When Au substituting for Ge (6-fold site) in CaGe2O5 (Pbam) (1 in 8) is calculated with vdW-DF-C09 (remark: doubtful), the theoretical largest energy gap near the Fermi level is 0.685 eV.

When AsSe2 (C2/m, monoclinic) is calculated with MACE-MPA-0+D3(BJ) (machine-learned potential), the atomic volume is 26.0 Å³ per atom.

We ran HSE06 on a neutral O interstitial in Ba2RuH6 (Fm-3m) (36-atom cell) and found that its theoretical largest energy gap near the Fermi level is 3.174 eV and its theoretical highest occupied to lowest unoccupied eigenvalue gap is 3.174 eV.

When Co incorporated on the Cu sublattice (Co_{Cu}) in Ta4CuGa (I422, tetragonal) (1 in 4) is calculated with r2SCAN-L, the N(E) within ~0.4 eV of EF is 0.760 states/eV per atom.

We ran optB88-vdW on Mg4Zn3O7 (R3) and found that its theoretical largest energy gap near the Fermi level is 2.759 eV and its theoretical highest occupied to lowest unoccupied eigenvalue gap is 2.759 eV.

We ran r²SCAN on In substituting for Zn in LaPdCuZn (R3m) (1 in 8) and found that its N(E) within ~0.4 eV of EF is 0.578 states/eV per atom.

We ran HSE06 on CuAg3Si2S2Se4 (P1, triclinic) and found that its mean separation ⟨d⟩ between silver and its 4 closest neighbors is 2.654 Å.

We ran LDA on a neutral missing Nb atom (V_{Nb}) (16-fold site) in Be3Nb (R-3m, rhombohedral) (48-atom cell, Nb-rich) (remark: doubtful: it includes the strain energy of another functional's geometry) and found that its E_f is 3.98 eV.

We ran r²SCAN on Te incorporated on the Cl sublattice (Te_{Cl}) in SCOC (I4/mmm, tetragonal) (1 in 10) (remark: doubtful) and found that its N(E) within ~0.4 eV of EF is 0.185 states/eV per atom.

When the (010) surface of MgCdZnTe3 (Imm2) (8.9 Å film) is calculated with HISS, the theoretical Eg (direct) is 2.950 eV.

We ran MACE-MPA-0 (machine-learned potential) on barium metatitanate (C222_1, orthorhombic) and found that its heat of formation is -3.23 eV/atom. As measured, BaTiO3 (P4mm) has a formation enthalpy of -1659.8 kJ/mol (298 K).

When LaAuAs (P3m1) is calculated with GGA-PBEsol, the N(E) within ~0.4 eV of EF is 0.595 states/eV per atom.